First-principles data

Bis(cyclopentadienyl)cobalt adsorbed on a full inhibitor layer of (dimethylamino)trimethylsilane (bound by SiMe3(NMe2) + H* → SiC3H9* + C2H7N; 2.8 per nm²), less one molecule per cell, on a-SiO₂ with a surface OH coverage of 4.1 per nm² (1.45 nm² of surface per supercell) was studied in optB88-vdW//r2SCAN+rVV10 (remark: not checked against measurements; one patch of a glass that a learned potential made; the slab has a lower form), where its molecular adsorption energy (negative if bound) equals -0.94 eV.
BCl₃ on an otherwise clean Rh(111) surface (molecular adsorbate, areal density 1.01 nm⁻²) was studied in vdW-DF2 (remark: the same calculation in r2SCAN+rVV10 missed its lab check; at best metastable, as a reacted form is lower in r2SCAN+rVV10), where its adsorption energy (negative if bound) equals -0.64 eV.
Within r2SCAN, a-InZnO_x (In:Zn = 2:1) (remark: a learned potential made the glass) is found to have a share of linked metal-oxygen polyhedra that share a corner of 73 %, a share of linked metal-oxygen polyhedra that share an edge of 27 % and a share of linked metal-oxygen polyhedra that share a face of 1 %.
Within scalar-relativistic PBE0, a free pair of neutral nitrogen and xenon atoms (state: lowest found, energy reference: free atoms) (remark: not checked against measurements) is found to have an interaction energy (3 Å apart) of 0.093 eV and an interaction energy (3.25 Å apart) of 0.031 eV.
An S atom (in C2H5S; bonded to C, and to 2 Hf of the surface) of reacted EtSH (split into C2H5S (on Hf) and H (on O)) on bare monoclinic HfO2(001) (coverage 0.95 per nm²) was studied in PBEsol ΔSCF on r2SCAN+rVV10 geometries (remark: not checked against measurements; the surface is metastable, as it has a lower form; other products may be lower), where its core-level S 2p3/2 binding-energy shift (relative to S bonded to H and C in gaseous EtSH) equals -1.77 eV.
Within LDA, wurtzite GaN doped with 33.3% Y on the cation sites ((0001) layer under equibiaxial strain of +3%, one Ga₃₂Y₁₆N₄₈ special quasi-random cell, domain-wall-free polarity inversion through the h-BN-like layered structure) (remark: not checked against measurements) is found to have a switching barrier of 207.2 meV per formula unit and an energy of the reversed state relative to the start, with the dopants left in place of -0.3 meV per formula unit.
Within ωB97M-V//ωB97X-D3(BJ), the gas-phase dissociative ionization e⁻ + InCl2(NMe2) → InCl(NMe2) + Cl⁺ + 2 e⁻ (remark: not checked against measurements) is found to have a thermochemical threshold energy at 0 K of 16.72 eV.
The reaction Hf(OiPr)4 → C12H27HfO4* + H* (by C-H scission; Hf(OiPr)4 = tetraisopropoxohafnium) at a full inhibitor layer of butanethiol (bound by BuSH → C4H9S* + ½ H2; 6.1 per nm²), less one molecule per cell, on bare Cu(111) surface (1.48 nm² supercell, gas pressure 10 Pa) was studied in transition-state theory on rev-vdW-DF2//r2SCAN+rVV10 (remark: not checked against measurements; a surface atom is drawn up, over an unknown barrier; an unconfirmed saddle; assumes that the H is carried off; with estimated vibrations), where its log10 of the net rate per site in s⁻¹, ignoring competing reactions (150 °C) equals -18.1, its log10 of the net rate per site in s⁻¹, ignoring competing reactions (250 °C) equals -15.5 and its log10 of the net rate per site in s⁻¹, ignoring competing reactions (350 °C) equals -13.6.
Within rev-vdW-DF2, atomic F on the stepped Mo(321) surface (most favorable site, 1.8 F atoms nm⁻²) is found to have a height of F above the clean surface's top atoms of 1.64 Å, a distance from F to the nearest Mo of 2.11 Å and a Bader charge of F of -0.70 e.
An O atom (bonded to 3 In and 1 Ga; 2.89 Å from the defect) at interstitial H (charge +1; as a hydroxyl; nearest metals In at 2.6 Å, In at 2.7 Å, In at 2.8 Å, Ga at 2.8 Å and Zn at 2.9 Å) in amorphous InGaZnO₄ generated with a cooling rate of 270 K/ps was studied in r2SCAN (remark: such values missed their lab check; a learned potential made the glass; includes a lasting rearrangement of the glass), where its quadrupole coupling C_Q of ¹⁷O equals 2.05 MHz and its field-gradient asymmetry η equals 0.42.
gaseous SiEtF2 (name: ethyldifluorosilicon) was studied in binary-encounter-Bethe (BEB) theory on Hartree-Fock orbitals with an ωB97M-V threshold (remark: not checked against measurements), where its electron-impact ionization rate coefficient (Maxwellian electrons, kT = 2 eV) equals 2e-16 m³/s, its electron-impact ionization rate coefficient (Maxwellian electrons, kT = 3 eV) equals 1.5e-15 m³/s, its electron-impact ionization rate coefficient (Maxwellian electrons, kT = 5 eV) equals 9.6e-15 m³/s and its electron-impact ionization rate coefficient (Maxwellian electrons, kT = 10 eV) equals 5.5e-14 m³/s.
The reaction N-H* + MoCl5 → N-MoCl4* + HCl at a full inhibitor layer of butylamine (bound by BuNH2 → C4H11N*; 1.7 per nm²), less one molecule per cell, on amorphous Si₃N₄ with 4.3 NH₂ and 4.3 NH per 100 Å² of surface (1.16 nm² of surface per supercell) was studied in rev-vdW-DF2//r2SCAN+rVV10 (remark: not checked against measurements; its edge-sharing tetrahedra may be unusually reactive; one patch of a glass that a learned potential made; the slab has a lower form), where its reaction energy (from the separated reactants to the adsorbed products) equals -1.64 eV.
NiAs-type nickel bismuthide was studied in HSE06 (remark: not checked against measurements), where its Fermi surface area summed over both spins equals 32.1 Å⁻², its mean Fermi velocity equals 10.2 ×10⁵ m/s and its density of states at the Fermi level equals 0.404 states/(eV atom).
The reaction SiHCl3(g) + H* → SiHCl2* + HCl(g) (exchange with a surface group; the two bonds swap partners) at a surface Ge atom next to Si on hydrogen-terminated Si(001)-2×1 surface (slab model with a 2.36 nm² lateral cell) was studied in r2SCAN+rVV10 (remark: not checked against measurements), where its activation barrier (from the adsorbed state) equals 1.77 eV, its transition-state energy (relative to the separated reactants) equals 1.51 eV, its reverse barrier (from the adsorbed products) equals 1.20 eV and its overall barrier (largest rise from any state to a later one, desorption included) equals 1.77 eV.
Within HSE06 on r2SCAN geometries, an O atom (bonded to 3 In and 1 Ga; 2.55 Å from the defect) at interstitial H (charge -1; as a hydroxyl; nearest metals Ga at 2.4 Å, In at 2.6 Å, In at 2.7 Å, In at 2.8 Å and In at 3.2 Å) in amorphous In-Ga-Zn-O (In:Ga:Zn = 4:1:1) (remark: such values missed their lab check; a learned potential made the glass; metals trap two of the electrons, and in HSE06 such forms are almost never as stable as charge +1; includes a lasting rearrangement of the glass) is found to have a quadrupole coupling C_Q of ¹⁷O of 2.57 MHz.
the Si vacancy on the Si-terminated (011) surface of MnP-type IrSi (bulk-truncated surface, most stable termination) was studied in r2SCAN (remark: not checked against measurements; the perfect crystal would probably distort at 0 K; a lower path may exist; the crystal distorts easily, so it may depend on the cell), where its Vineyard attempt frequency (along [100]) equals 75 THz and its magnitude of the saddle's imaginary frequency (along [100]) equals 2.7 THz.
Within rev-vdW-DF2, Al(CH₂CHCH₂)Cl(a) → AlCl(a) + CH₂CHCH₂(a), CoAl(110), Al/Co termination is found to have a Al-C distance in the transition state (breaking bond) of 3.23 Å, a magnitude of the transition state's imaginary frequency (rigid slab) of 58 cm-1, a net Bader charge on the adsorbate in the transition state of -0.07 e and a zero-point correction to the forward barrier of -0.04 eV.
Within r2SCAN+rVV10, a surface O atom (bonded to 3 Al, and to Mg of the adsorbate; 2.6 Å below the adsorbate-free surface's top heavy atom; one of 2 alike) beside intact adsorbed MgCp2 on amorphous Al₂O₃ surface at a coverage of 7.2 OH per nm² (surface coverage 0.90 nm⁻²) (remark: one small patch, and a learned potential made the glass; the surface is metastable, as it has a lower form; partly dissociated, with a bond stretched by over 18%; a bond of the surface opens) is found to have a shortest bond length O-Al of 1.78 Å, a longest bond length O-Al of 2.02 Å and a bond length O-Mg (to the adsorbate) of 2.27 Å.
Within ωB97M-V/C-PCM//B3LYP-D4, the aqueous cleavage of the Hf-O bond of Hf(OH)3-OTi(OH)3 (a cluster model of doped or mixed HfO2) by HF2⁻ (3 further explicit waters, etchant at 1 mol/L, a path on which the metal first binds the new group) (remark: this method missed its lab check; the change with temperature is unreliable; another path, with a much lower barrier, may be taken instead; the metal has fewer neighbors than in many solids, so may react far more easily than its film; the metal may hold too few waters; ωB97M-V's barriers on metals are below measured ones; forms with a further bridge, which can be much lower, were left out) is found to have a log10 of the Eyring rate per bond in s⁻¹ (80 °C, 1 mol/L of etchant) of 0.5.
Within transition-state theory on r2SCAN+rVV10 (no better than guessing on published processes), the initial uptake of tricarbonyl(trimethylenemethane)ruthenium after the inhibitor bis(dimethylamino)dimethylsilane (100 Pa; a layer with a one-molecule gap in each cell wherever it stays, which leaves SiOCH with none) on bare C54-TiSi2(001) versus methylated amorphous SiO2 (a model of SiOCH), with 2.8 Si-CH3 and 1.4 OH per nm² (precursor at 10 Pa) (remark: this method missed its lab check on sticking probabilities; first steps on ideal surfaces, not a film's selectivity; one patch of a glass that a learned potential made; the limits are for a further step that takes 1 s or no time; the slab has a lower form; the slab may have a lower form; this approach missed its lab check on selectivity; uptake on SiOCH may be too low; uptake on TiSi2(001) may be too high) is found to have a lower limit of log10 of the uptake rate on TiSi2(001) over that on SiOCH (250 °C) of 9.7, a lower limit of log10 of the uptake rate on TiSi2(001) over that on SiOCH (350 °C) of 8.9, a upper limit of log10 of the uptake rate on TiSi2(001) over that on SiOCH (250 °C) of 11.1 and a upper limit of log10 of the uptake rate on TiSi2(001) over that on SiOCH (350 °C) of 12.2.
Within HSE06, a vacancy of N in Si2N2O (Cmc21) (net spin 0 μB at charge -1 and 1 μB at charge -2) is found to have a mass-weighted displacement ΔQ between the charge states (-1/-2) of 1.55 amu^½ Å and a largest displacement of an atom between the charge states (-1/-2) of 0.12 Å.
the first transition state in the aqueous oxidation of the Ge-Si bond of Ge(SiH3)2F-SiH3 (a cluster model of SiGe) by H2O2 (3 further explicit waters, etchant at 1 mol/L, multistep oxidation; at this point: Si-O forms and 2 H transfers) was studied in ωB97M-V/SMD//B3LYP-D4, where its Ge-Si Wiberg bond order (bond to the leaving group) equals 0.91, its intrinsic atomic orbital charge on the central Ge equals 0.30 e and its intrinsic atomic orbital charge on the leaving Si equals 0.57 e.
The reaction B-O + NH3 → B-NH2 + H-O of one molecule with one B-O bond in borophosphosilicate glass with three B and two P to 14 Si (modelled as Si28B6P4O75) (at the bond with the lowest transition state found) was studied in PBE0-D3(BJ) on r2SCAN+rVV10 geometries (remark: barely checked against measurements; the glass is a bond-switching model; probably about 0.2 eV too low, to judge by coupled cluster on molecules), where its activation barrier (from the molecule's lowest state beside the bond) equals 1.01 eV.
Within r2SCAN+rVV10, SiH₂Cl₂ adsorbed at the bare (001) face of β-Mo₂N (molecular adsorbate, areal density 0.69 nm⁻²) (remark: this method missed its lab check; the surface is metastable, as it has a lower form; at best metastable, as a reacted form is lower in r2SCAN+rVV10) is found to have an adsorption energy (negative if bound) of -1.70 eV.